1. methylated a-SiO2 (SiOCH model) with 2.8 Si-CH3 and 1.4 OH per nm², tricarbonyl(trimethylenemethane)ruthenium adsorbed on a full inhibitor layer of benzoic acid (bound by PhCOOH + OH* → C7H5O2* + H2O; 0.7 per nm²), lateral cell area: 1.45 nm²: HSE06-D3(BJ)//r2SCAN+rVV10 (remark: not checked against measurements; one patch of a glass that a learned potential made; the slab may have a lower form) non-dissociative adsorption energy (negative if bound) -0.68 eV
2. amorphous Si3N4 with surface densities of 4.3 NH2 and 4.3 NH per nm², MoO2Cl2 adsorbed on a full inhibitor layer of phenol (bound by phenol → C6H5O* + H*; 1.7 per nm²), less one molecule per cell,, lateral cell area: 1.16 nm²: rev-vdW-DF2//r2SCAN+rVV10 (remark: not checked against measurements; one patch of a glass that a learned potential made; the slab has a lower form) non-dissociative adsorption energy (negative if bound) -1.27 eV
3. a-HfO2 (6.7 OH/nm²), tetrakis(dimethylamido)hafnium adsorbed on a full inhibitor layer of bis(dimethylamino)dimethylsilane (bound by SiMe2(NMe2)2 + H* → SiC4H12N* + C2H7N; 1.7 per nm²), lateral cell area: 1.19 nm²: ωB97M-V//r2SCAN+rVV10 (remark: not checked against measurements; one patch of a glass that a learned potential made) non-dissociative adsorption energy (negative if bound) -1.04 eV
4. clean (100)-oriented TiN surface, bis(ethylcyclopentadienyl)ruthenium adsorbed on a full inhibitor layer of HCOOH (bound by HCOOH → CHO2* + ½ H2; 5.6 per nm²), lateral cell area: 1.78 nm²: r2SCAN+rVV10 (remark: not checked against measurements) non-dissociative adsorption energy (negative if bound) -0.85 eV
5. a-Al2O3 (7.2 OH/nm²), SiHCl3 adsorbed, lateral cell area: 1.11 nm²: optB88-vdW//r2SCAN+rVV10 (remark: not checked against measurements; includes a surface proton's move; one patch of a glass that a learned potential made; the slab has a lower form) non-dissociative adsorption energy (negative if bound) -1.01 eV
6. Ru(0001) (clean surface), bis(cyclopentadienyl)dihydridomolybdenum adsorbed, lateral cell area: 1.01 nm²: RPBE//r2SCAN+rVV10 (remark: not checked against measurements; crowded by its periodic images; the adsorbed molecule has a nearly broken bond) non-dissociative adsorption energy (negative if bound) -1.32 eV
7. wurtzite CoO(0001) with 5.7 bridging OH per nm² (a model of cobalt's native oxide), HfCl4 adsorbed on a full inhibitor layer of aniline (bound by aniline + OH* → C6H6N* + H2O; 3.6 per nm²), 1.40 nm² cell: r2SCAN+rVV10 (remark: not checked against measurements; includes a rearrangement of the surface) non-dissociative adsorption energy (negative if bound) -2.47 eV
8. W(110) (clean surface), tetrakis(dimethylamido)hafnium adsorbed on a full inhibitor layer of (dimethylamino)trimethylsilane (bound by SiMe3(NMe2) → SiC5H14N* + ½ H2; 2.0 per nm²), lateral cell area: 1.48 nm²: optB88-vdW//r2SCAN+rVV10 (remark: not checked against measurements) non-dissociative adsorption energy (negative if bound) -0.89 eV